- MoAl2 (Pmmn): HISS density of states within about 0.2 eV of the Fermi energy 0.250 states/eV per atom
- L12 ZrPt3 (Pm-3m): BEEF-vdW density of states within about 0.2 eV of the Fermi energy 0.212 states/eV per atom, ⟨vF⟩ 3.332 10⁵ m/s